rhombohedral Hg2Zn3S4Se (R3m, no. 160) was studied in PBE, where its electron effective mass equals 0.10 m_e. monoclinic Ge2Bi2S2Te3 (Cm, no. 8) was studied in GLLB-SC, where its electron effective mass equals 0.21 m_e.